We ran band alignment (HSE06, as a correction to r2SCAN+rVV10) on monoclinic F9 K2 Nb3(001) (space group C2/m) and found that its HSE06 limiting barrier height for carriers from InP is -1.10 eV, its HSE06 valence band offset (hole barrier) from InP at the most stable surface is -1.10 eV and its HSE06 conduction band offset relative to InP for the most stable surface is 1.91 eV.